Calculated properties

Within the RPA on formation and cohesion (on r2SCAN's orbitals), Mg2Cu3Zn intermetallic [R-3m] is found to have a RPA energy of formation ΔEf of -0.16 eV/atom and a cohesive energy E_coh from ACFDT-RPA of 2.43 eV/atom.
Within r2SCAN, the lithium magnesium germanide Li4MgGe [P-3m1] is found to have a shear modulus G of 22 GPa and a Young's modulus of 53 GPa.
Within r2SCAN, InGa7As8 [F-43m] is found to have a shear modulus G of 44 GPa and a Young's modulus of 109 GPa.
Al17O21N3 [P1] was studied in diffusion Monte Carlo on cohesion (with LDA's fixed nodes, against r2SCAN), where its diffusion Monte Carlo correction to the cohesive energy equals -0.03 eV/atom.
Within r2SCAN, La3NiZn3 [Imm2] is found to have a V/N of 24.4 Å^3/atom.
the calcium aluminum oxide CaAl2O4 [P2_1/m] was studied in r2SCAN (remark: without LO-TO splitting), where its top zone-centre optical mode equals 759 cm^-1.
Within AFQMC on cohesion (with the RPA's size correction), CdCN2 [R-3m] is found to have an AFQMC cohesive energy of 4.522 eV/atom and a correlation share of E_coh of 44 %.
Within HSE06, the barium aluminum nitride Ba3Al3N5 [P-1] is found to have a computed Eg (direct) of 2.95 eV.
MgMn2SnO6 [R3] was studied in PBEsol+DMFT at 600 K, paramagnetic (remark: probably too wide), where its paramagnetic DFT+DMFT gap equals 2.79 eV.
CuZn2InSe4 [Cm] was studied in r2SCAN, where its V/N equals 23.7 Å^3/atom.
Within r2SCAN+rVV10, PbLa2Br2 [R-3m] is found to have a net spin moment of 0.00 μB per atom.
Within r2SCAN, harmonic, Tb2FeGa6 intermetallic [Fm-3m] is found to have a lowest Γ-point optical phonon frequency (r2SCAN, negative if imaginary) of 74 cm^-1, a highest optical phonon frequency at the Gamma point calculated with r2SCAN without LO/TO splitting of 258 cm^-1, a lowest wavenumber of the cell-doubling phonons calculated with r2SCAN (negative if imaginary) of 59 cm^-1, a wavenumber of the largest imaginary mode at the r²SCAN level (written as negative, 0 if absent) of 0 cm^-1, a highest frequency in the r²SCAN phonon dispersion of 272 cm^-1 and a r²SCAN mean phonon frequency of 148 cm^-1.